Cl-terminated Si(100)-(2×1) (one Cl per dimer atom), C atom (in C2HF3O2; bonded to 2 O and C, and to Si of the surface) of reacted CF3COOH (inserted into a surface Si-Si bond), θ = 0.85 nm⁻²; r2SCAN ΔSCF on r2SCAN+rVV10 geometries (remark: other products may be lower); C 1s core-level binding energy (CLBE, from the surface's pre-adsorption vacuum level, aligned to one measured peak) 293.08 eV